{"compound": "one Cs atom on free-standing monolayer 1H-WS2 with a vacancy of one W and three of its S neighbours (cut from the upper face)", "system": "at the transition state for passing through", "method": "r2SCAN+rVV10", "deformation energy of the sheet [eV]": 3.13}
{"compound": "one Cd atom on free-standing monolayer 1H-WSe2 with a vacancy of one W and three of its Se neighbours (cut from the upper face)", "system": "at the transition state for passing through", "method": "r2SCAN+rVV10", "deformation energy of the sheet [eV]": 1.34}
{"compound": "Re single atom + V_S(top) in free-standing 1T-HfS2 monolayer", "system": "at the first-order saddle point of the penetration path", "method": "r2SCAN+rVV10", "deformation energy of the sheet [eV]": 4.41}
{"compound": "isolated Ga atom on substrate-free single-layer h-BN with a 21.8° misorientation tilt boundary of pentagons and heptagons having homonuclear N-N bonds", "system": "at the first-order saddle point of the penetration path", "method": "r2SCAN+rVV10", "deformation energy of the sheet [eV]": 8.76}